First-principles data

HSE12s run on Mn2Ta2O7 (C2/m) (remark: not the ground state) finished: calculated band gap = 4.45 eV
PBEsol+DMFT run on K2MnHgCl6 (P-1) (remark: not the ground state; doubtful: the cells may differ in a second way, such as a distortion that only some of them made, so their differences needn't come from the stated change) finished: calculated band gap = 2.28 eV
PBEsol+DMFT run on Co-Al compound CoAl3 (P-3m1) finished: calculated band gap = 0.00 eV
r2SCAN run on strontium tin fluoride SrSnF6 (R-3m) finished: calculated band gap = 5.70 eV
HSE12s run on ThS2 (Fm-3m), (110) surface, 11.7 Å film finished: calculated band gap = 2.48 eV
HSE06 run on Mg-Pd-Sn compound Mg8Pd2Sn3 (Cmmm), (100) slab, 8.7 Å film finished: calculated band gap = 0.00 eV
HSE06 run on Tl3ClBr2 (Immm), (001) surface, 13.7 Å film finished: calculated band gap = 3.50 eV
HSEsol run on Ga2In2P3As (Cmm2) finished: calculated band gap = 1.49 eV
HSE06 run on Cu-Al compound Cu3Al (P3m1) finished: calculated band gap = 0.00 eV
PBEsol run on (10-10) MnK2GeF6 surface (R-3), 7.0 Å film finished: calculated band gap = 2.47 eV
LDA run on lanthanum yttrium arsenide La5YAs6 (C2/m), (010) slab, 12.8 Å film finished: calculated band gap = 0.00 eV
PBEsol run on titanium vanadium oxide TiV3O6 (R3) finished: calculated band gap = 0.00 eV